r²SCAN+rVV10 run on unsupported (0001) nanosheet of 7 cation layers taken from the wurtzite polymorph of AlN (P6_3mc), 2×2 cell, with 3 × (OH⁻ added on the positive face and H⁺ added on the negative face) per 33 Å² cell (remark: not checked against measurements) finished: surface stress f along the 6.20 Å cell axis (f > 0 for tension) = 2.90 N/m, surface stress ⊥ 6.20 Å cell edge (+ tensile, − compressive) = 3.07 N/m, absolute value of the shear surface stress τxy with x parallel to the 6.20 Å lattice vector = 0.29 N/m
optB88-vdW//rev-vdW-DF2 run on the reaction Ni(dmap)2* → Ni(CH3N(CH2)CH2CH(CH3)O)(dmap)* + H* on Ni(111), dmap: 1-dimethylamino-2-propoxide (remark: this method puts whole depositions too far uphill) finished: ΔE of reaction with adsorbates at infinite separation = -0.21 eV